Simulation summary

CH₃CH₂CH₃/C49-TiSi₂(021) (Si-terminated, a < c < b) | optB88-vdW//rev-vdW-DF2 (remark: the same calculation in rev-vdW-DF2 missed its lab check on binding energies) | free energy of adsorption with harmonic vibrational contributions at 200 °C and 10 Pa: 0.70 eV | free energy of adsorption with harmonic vibrational contributions at 300 °C and 10 Pa: 0.91 eV | free energy of adsorption with harmonic vibrational contributions at 400 °C and 10 Pa: 1.11 eV